DFT results

DFT-r2SCAN run on tetragonal arsenic pentoxide(101) surface, As-terminated, with O and O beneath finished: theoretical band gap at the surface = 0.00 eV